| Formula | Symmetry | Theory | Result |
|---|---|---|---|
| Ba2TeSe | R-3m | r²SCAN+rVV10 | Bader volume averaged over Ba sites 29.2 Å³; Bader volume averaged over Te sites 54.3 Å³; Bader volume averaged over Se sites 45.2 Å³ |
| Ca3MnTa3N8 | R-3m | r2SCAN | net magnetic moment μ 0.00 Bohr magnetons per atom |